DFT results

According to transition-state theory on rev-vdW-DF2//r2SCAN+rVV10, the reaction HfCp(NMe2)3 → Hf(C5H5)(NMe2)2* + NMe2* (HfCp(NMe2)3 = (cyclopentadienyl)tris(dimethylamido)hafnium) at a full inhibitor layer of trimethylamine (bound by NMe3 → C3H8N* + ½ H2; 3.2 per nm²) on bare Ru(0001) (1.57 nm² cell, gas at 10 Pa) (remark: not checked against measurements; a product has no bond to the surface, and might desorb; from a constrained structure, not a true saddle; other bonds change too; the inhibitors move aside, over an unknown barrier; the product can fall back, so it assumes a further step that takes 1 s; with estimated vibrations) has a common logarithm of the net per-site reaction rate in s⁻¹ at 150 °C, competition from other reactions ignored of -31.0, a common logarithm of the net per-site reaction rate in s⁻¹ at 250 °C, competition from other reactions ignored of -29.0 and a common logarithm of the net per-site reaction rate in s⁻¹ at 350 °C, competition from other reactions ignored of -27.6.
According to r2SCAN+rVV10, the Ruddlesden-Popper phase Ca3Ti2O7 ((001) film at 0% biaxial strain, space group Cmc21) (remark: not checked against measurements) has a strain energy with respect to the stress-free structure of 1.7 meV per formula unit and an in-plane stress (σ_xx + σ_yy)/2 (tensile positive) of 0.0 GPa.
At the r2SCAN meta-GGA level, a sulfur-on-zinc antisite defect in zinc-blende ZnS (charge -1, C1 symmetry) (remark: may depend on the cell's size and k-points) shows a S–S bond length at the defect of 2.086 Å and a total spin magnetic moment of 1 μB.
At the ωB97X-D3(BJ) level, gaseous MoCp2(OH)2⁺ (doublet, cation of: bis(cyclopentadienyl)dihydroxomolybdenum) shows a stockholder (Hirshfeld) charge on Mo of 0.74 e, a least positive Hirshfeld charge on one cyclopentadienyl ligand of 0.32 e, a most positive Hirshfeld charge on one cyclopentadienyl ligand of 0.33 e, a Hirshfeld charge per hydroxo ligand of -0.20 e, a spin population (Hirshfeld) of the molybdenum atom of 0.77 and a lowest Hirshfeld spin population on one cyclopentadienyl ligand of 0.02.
At the optB88-vdW//rev-vdW-DF2 level, the Cl-transfer step from adsorbed SiCl(CH3)2 to the Ir(111) surface, SiCl(CH3)2* → Si(CH3)2* + Cl* (remark: the same calculation in rev-vdW-DF2 missed its lab check) shows a transition-state energy relative to the adsorbed reactant of 0.48 eV.
At the PBEsol ΔSCF on r2SCAN+rVV10 geometries level, an N atom (in C9H24HfN3; bonded to 2 C and Hf, and to Hf of the surface; one of 2 alike) of the adsorbed product of the step Hf(NEtMe)4 → Hf(NEtMe)3* + NEtMe* on HfO2(-111) (monoclinic, clean surface) (coverage 0.76 per nm²) (remark: its lab check passed, but had no case like this; the product may have lower forms) shows an E_B(N 1s) (adsorbate-free surface E_vac = 0, calibrated to one experimental line) of 403.45 eV.
According to scalar-relativistic PBE0, an isolated As⁰–Hg⁰ atom pair (lowest electronic state found, head-on collision, by centre-of-mass energy) (remark: not checked against measurements) has an apsis of the collision at 1 eV of 2.196 Å, an apsis of the collision at 3 eV of 1.948 Å, an apsis of the collision at 10 eV of 1.690 Å, an apsis of the collision at 30 eV of 1.442 Å, an apsis of the collision at 100 eV of 1.171 Å and an apsis of the collision at 300 eV of 0.935 Å.
At the rev-vdW-DF2 level, adsorbed H2O + adsorbed I → adsorbed HI + adsorbed OH on Si-terminated NbSi2(10-12) (remark: not checked against measurements) shows an energy change of the surface reaction, each species adsorbed on its own of 0.53 eV.
At the r2SCAN with semicore states level, an O atom (bonded to 2 In and 1 Ga at 1.87 to 2.15 Å) in InGaZnO4 in a low-density amorphous state at 5.24 g/cm³ (defect-free, quenched sample 8) (remark: such values missed their lab check; a learned potential made the glass) shows a C_Q(¹⁷O) of 5.69 MHz.
At the r2SCAN+rVV10 level, a free-standing (101) film of 4 cation layers cut from anatase (I41/amd) TiO2 (2×1 cell, with 2 HF taken up on each face per 39 Å² cell) (remark: not checked against measurements) shows a surface formation energy (mean of both faces, relative to the crystal and free HF at 0 K) of -0.36 J m⁻² and an integral adsorption energy per HF, starting from the uncovered film (negative for exothermic uptake) of -1.453 eV.
At the ωB97X-D3(BJ) level, gaseous Si(O)MeCl⁺ (doublet, cation of: chloro(methyl)oxosilicon) shows a Si–O interatomic distance of 1.621 Å, a Si–C interatomic distance of 1.812 Å, a Si–Cl interatomic distance of 1.948 Å, a carbon–silicon–chlorine angle of 127 °, a carbon–silicon–oxygen angle of 119 ° and a chlorine–silicon–oxygen angle of 113 °.
At the DFT (PBEsol) level, the Σ43 (335)[1-10] symmetric tilt grain boundary in CsCl-type RhAl (remark: not checked against measurements) shows a σ_GB (grain boundary energy) of 1.420 J m⁻².
According to LAK on r2SCAN geometries, an O atom (bonded to 2 Ga and 1 Zn; 3.09 Å from the defect) at an O vacancy holding one H (charge -1; as H on metal; the missing O was bonded to 1 Ga and 3 Zn; nearest metals Ga at 1.6 Å, Zn at 1.6 Å, Ga at 2.0 Å, Ga at 3.2 Å and Ga at 3.3 Å) in a-InGaZnO (In:Ga:Zn = 1:3:2) (remark: such values missed their lab check; a learned potential made the glass; it may ionize in a larger cell; metals trap two of the electrons, and in HSE06 such forms are almost never as stable as charge +1) has a C_Q(¹⁷O) of 3.87 MHz.
According to r2SCAN meta-GGA, a free-standing 1.18 nm diameter [111] nanowire of Mo [Im-3m] (19 atoms per repeat) (remark: this method missed its lab check on elements' work functions) has a Φ of 4.32 eV.
According to ωB97M-V/C-PCM//B3LYP-D4, the aqueous reaction Si(CH3)3(OSi(OH)3) + H3PO4 → Si(CH3)3(OP(O)(OH)2) + Si(OH)4 (undissociated molecules at 1 mol/L in pure water, no explicit solvent) (remark: checked against only a few measurements) has a ΔG_rxn at 25 °C of -1.3 kJ/mol.
At the HSE06 hybrid DFT level, a Si atom (bonded to 4 Si at 2.35 to 2.36 Å; 7.2 Å into the Si from the Si/SiO2 interface at the channel's lower face) in a stack of HfO2/SiO2 on Si(001) (model 2) (remark: one small model of the interface) shows a Si IAO charge (ground state) of 0.00 e.
At the transition-state theory on HSE06-D3(BJ)//r2SCAN+rVV10 level, the reaction N-H* + ZnEt2 → N-ZnEt* + C2H6 (first ligand exchange) on beta-Si3N4 (0001) surface, 6.0 NH2/nm² + 6.0 NH/nm² (1.50 nm² cell) (remark: r2SCAN+rVV10 missed its lab check on barriers) shows a log10(rate/s⁻¹) per free site from the gas at 1 Torr, 100 °C of -6.0, a log10(rate/s⁻¹) per free site from the gas at 1 Torr, 200 °C of -4.7, a log10(rate/s⁻¹) per free site from the gas at 1 Torr, 300 °C of -3.8, a log10(rate/s⁻¹) per free site from the gas at 1 Torr, 400 °C of -3.1, a log10 of the rate constant in s⁻¹ from the adsorbed state at 100 °C of -3.4 and a log10 of the rate constant in s⁻¹ from the adsorbed state at 200 °C of 0.0.
At the B2GP-PLYP-D3(BJ)//ωB97X-D3(BJ) level, electron-impact dissociative attachment of CFCl3 gas forming CFCl2 and Cl⁻ (remark: not checked against measurements) shows a 0 K thermochemical limit for the reaction of -0.43 eV.
According to B2GP-PLYP-D3(BJ)//ωB97X-D3(BJ), gaseous SiHF (name: fluorosilylene) has a vertical ionization potential of 9.59 eV, an ionization energy (adiabatic) of 9.32 eV and an adiabatic electron affinity (AEA) of 0.68 eV.
At the LAK on r2SCAN geometries level, a Zn atom (bonded to 4 O at 1.91 to 2.05 Å) in a-InGaZnO (In:Ga:Zn = 5:1:6) (defect-free, quenched sample 3) (remark: such values missed their lab check; a learned potential made the glass) shows a nuclear quadrupole coupling constant C_Q of ⁶⁷Zn of -20.0 MHz.
According to detailed balance with unit sticking on r2SCAN+rVV10//rev-vdW-DF2, HCN on the (111) surface of nickel (remark: the same calculation in rev-vdW-DF2 missed its lab check on binding energies) has a log10 of the rate constant for desorption in s⁻¹ at 200 °C of -3.2, a log10 of the rate constant for desorption in s⁻¹ at 300 °C of 0.3 and a log10 of the rate constant for desorption in s⁻¹ at 400 °C of 2.7.
At the RPBE ΔSCF on r2SCAN+rVV10 geometries level, a Hf atom (bonded to 2 Cl and 10 C) of gaseous dichlorobis(cyclopentadienyl)hafnium (HfCp2Cl2) (isolated molecule) (remark: its lab check passed, but lacked some of these elements; less sure for a transition metal in a compound) shows a Hf 4f7/2 binding energy shift relative to Hf bonded to 4 Cl in gas-phase HfCl4 of -1.97 eV.
According to r2SCAN meta-GGA, a pair made of a germanium substitutional and a single vacancy in diamond (C) (in its lowest form at each charge) has a lowest diagonal component of the elastic dipole tensor in its principal axes, for charge state -1 and a Fermi level at the valence band edge (positive if it swells the crystal) of -15.4 eV, a middle of the three eigenvalues of the elastic dipole P, charge state q = -1, Fermi level pinned at the VBM, P > 0 for expansion of 27.5 eV and a highest elastic dipole principal value for the defect with charge -1, Fermi level at the top of the valence band (expansion positive) of 33.7 eV.
According to transition-state theory on optB88-vdW//r2SCAN+rVV10, the reaction Si-H* + PCl3 → Si-Cl* + PHCl2 on H/Si(110) (1 H on each first-layer Si) (1.25 nm² cell, gas at 10 Pa) (remark: r2SCAN+rVV10 missed its lab check on sticking probabilities) has an Arrhenius activation energy referenced to the adsorbed state at 250 °C of 1.82 eV, a log10[k(250 °C)/s⁻¹] for the adsorbed precursor state reacting of -5.4, a base-10 logarithm of the reverse rate coefficient in s⁻¹ at 250 °C of -10.3 and a log10 of the reactive sticking coefficient at 250 °C of -18.4.
At the ωB97X-D3(BJ) level, the gas-phase ligand exchange Cu(dmap)2 + AlH3 → CuH(dmap) + AlH2(dmap) (dmap: 1-dimethylamino-2-propoxide) shows a S(TS) − S(separated reactants) at 298 K and 1 bar on the doublet spin surface of -176.3 J/(mol K) and a zero-point energy of the doublet transition state relative to the separated reactants of 16.0 kJ/mol.
According to r2SCAN+rVV10, an unsupported (011) nanosheet comprising 8 cationic layers of orthorhombic Pca21-Hf0.5Zr0.5O2 (polar axis c, Hf and Zr in alternate planes, at +1.5% biaxial strain, with 1 × (OH⁻ added on the positive face and H⁺ added on the negative face) per 39 Å² cell) (remark: not checked against measurements) has a deviation of the cation interplanar spacing d_1,2 from its bulk value (planes indexed from the surface with positive polarization charge) of -23.7 %, a deviation of the cation interplanar spacing d_2,3 from its bulk value (planes indexed from the surface with positive polarization charge) of 12.4 %, a deviation of the cation interplanar spacing d_3,4 from its bulk value (planes indexed from the surface with positive polarization charge) of -4.1 %, a deviation of the cation interplanar spacing d_4,5 from its bulk value (planes indexed from the surface with positive polarization charge) of 3.3 %, a deviation of the cation interplanar spacing d_5,6 from its bulk value (planes indexed from the surface with positive polarization charge) of -3.2 % and a deviation of the cation interplanar spacing d_6,7 from its bulk value (planes indexed from the surface with positive polarization charge) of 6.1 %.
At the r2SCAN+rVV10 level, a near-interface Si dangling bond backed by three Si, Al2O3 on Si(001) (0.5 Å into the Si from interface 2, the lower (001) face of Si against Al2O3, total charge 0, reaction: Si• + H2O → Si-OH + H) (remark: one path at one site in one model; the released atom ends up bonded, not free; not checked against measurements) shows a ΔE_TS vs. DB⁰ + H2O(g) of 0.43 eV.
At the r2SCAN meta-GGA level, a ruthenium interstitial in YAG (Y3Al5O12) [Ia-3d] shows a Q_Bader(Ru), q = +5 of 2.02 e, a Q_Bader(Ru), q = +4 of 1.67 e, a Q_Bader(Ru), q = +3 of 1.32 e, a Q_Bader(Ru), q = +2 of 0.92 e, a Q_Bader(Ru), q = +1 of 0.33 e and a Q_Bader(Ru), q = 0 of 0.31 e.
According to r2SCAN+rVV10//rev-vdW-DF2, the Br-transfer step from adsorbed WO2Br2 to the W(110) surface, WO2Br2* → WO2Br* + Br* (remark: this method puts whole depositions too far uphill; a bond is so stretched that an adsorbate may be little more than its pieces) has an energy change of the surface reaction, each species adsorbed on its own of -0.32 eV.
At the DFT-LDA level, polar orthorhombic (Pca21) ZrO2 with Y on 12.5% of the cation sites and compensating vacancies on 3.12% of the O sites, with the dopants filling adjacent cation planes in turn, normal to the polar phase's a axis (stress-free, Zr28Y4O62 cell, uniform polarization reversal with the polar and spacer layers swapping roles) (remark: the same calculation in r2SCAN+rVV10 missed its lab check; the polar phase is strongly distorted; real films switch at far lower fields) shows a forward intrinsic coercive field (maximum-slope estimate from the switching path) of 6.8 MV/cm and an intrinsic E_c from the steepest slope of the path (backward) of 2.5 MV/cm.
At the ωB97M-V//ωB97X-D3(BJ) level, the gas-phase dissociation CoF(CO)2 → CoF(CO) + CO (remark: not checked against measurements) shows a 0 K bond dissociation energy of 0.76 eV.
According to rev-vdW-DF2//r2SCAN+rVV10, the removal of one surface atom as CuCl(g) on copper (110) surface, bare before adsorption, with 16.7 × 10¹⁴ Cl atoms/cm² adsorbed (0.72 nm² cell) (remark: not checked against measurements; a rebuilt layer, which a real surface needn't reach; an upper bound) has an E_removal (easiest site found, any ligands from the surface) of 2.64 eV.